{"compound": "AgMn2InTe4", "space_group": "I-42m", "method": "r2SCAN+rVV10", "formation energy [eV/atom]": -0.43}
{"compound": "Ag5VS4F2", "space_group": "Amm2", "method": "r2SCAN", "formation energy [eV/atom]": -0.71}
{"compound": "HfGeO4", "space_group": "I41/amd", "method": "r2SCAN", "formation energy [eV/atom]": -2.81}
{"compound": "MgV3O6", "space_group": "P1", "method": "r2SCAN+U", "formation energy [eV/atom]": -2.54}
{"compound": "defect chalcopyrite Al2HgSe4", "method": "r2SCAN", "formation energy [eV/atom]": -0.83}
{"compound": "Al3O3N", "space_group": "R-3m", "method": "r2SCAN", "formation energy [eV/atom]": -2.77}
{"compound": "CdCeAsO", "space_group": "P4/nmm", "method": "r2SCAN", "formation energy [eV/atom]": -1.95}
{"compound": "Sr3InB3O9", "space_group": "R-3", "method": "r2SCAN", "formation energy [eV/atom]": -2.86}
{"compound": "BiSe2", "space_group": "C2/m", "method": "r2SCAN+rVV10", "formation energy [eV/atom]": -0.33}
{"compound": "U2Rb2O7", "space_group": "P21/c", "expt.": "U2Rb2O7 (phase not stated): formation enthalpy -3232 kJ/mol, or -3.0452 eV/atom (298.15 K, solution calorimetry)", "method": "r2SCAN", "formation energy [eV/atom]": -3.05}
{"compound": "AlAgTeS", "space_group": "I212121", "method": "r2SCAN+rVV10", "formation energy [eV/atom]": -0.61}
{"compound": "InS", "space_group": "R-3m", "expt.": "InS (Pnnm): formation enthalpy -140.6 kJ/mol (298 K)", "method": "r2SCAN+rVV10", "formation energy [eV/atom]": -0.69}
{"compound": "Ti2Ca3O7", "space_group": "I4/mmm", "expt.": "Ti2Ca3O7 (Cmc21): formation enthalpy -4004 kJ/mol (298 K)", "method": "r2SCAN", "formation energy [eV/atom]": -3.37}
{"compound": "In2CuAgTe2Se2", "space_group": "C2", "method": "r2SCAN+rVV10", "formation energy [eV/atom]": -0.41}
{"compound": "Ca3AsN", "space_group": "Pm-3m", "method": "r2SCAN", "formation energy [eV/atom]": -1.29}
{"compound": "AlZn2Pd3", "space_group": "P-3m1", "method": "r2SCAN", "formation energy [eV/atom]": -0.69}